Computed values

According to r2SCAN meta-GGA, Zr₃Fe₂₀B₆ [No. 225] has a distance between the nearest iron and boron atoms of 2.16 Å and a distance between the nearest zirconium and iron atoms of 2.60 Å. According to r²SCAN+rVV10, Cs₂LiCl₃ [No. 63] has a distance between the nearest lithium and chlorine atoms of 2.36 Å and a distance between the nearest cesium and chlorine atoms of 3.45 Å. At the r2SCAN meta-GGA level, NbV₃Mo [No. 12] shows a distance between the nearest vanadium and molybdenum atoms of 2.59 Å, a V–V nearest-neighbor distance of 2.60 Å and a distance between the nearest niobium and vanadium atoms of 2.63 Å. According to r²SCAN+rVV10, K₂Y₂HfSe₆ [No. 12] has a distance between the nearest hafnium and selenium atoms of 2.70 Å, a distance between the nearest yttrium and selenium atoms of 2.85 Å and a distance between the nearest potassium and selenium atoms of 3.25 Å.